TM gives tetragonal Ni2MoSi2 in I4/mmm, No. 139 an average volume per atom of 12.2 Å^3/atom.
HSE gives hexagonal Gd2O3 (+1% biaxial strain in the (10-10) plane) a net magnetization of 2.80 Bohr magnetons per atom.
AM05 gives orthorhombic YBO2Se in Cmc2_1, No. 36 (+1.2% uniaxial strain along [010]) (remark: doubtful) a hole eff. mass (directional harmonic avg.) of 0.692 m_e.
r²SCAN predicts that trigonal Al3InNAs3 in P3m1, No. 156 has an average volume per atom of 20.9 Å^3/atom.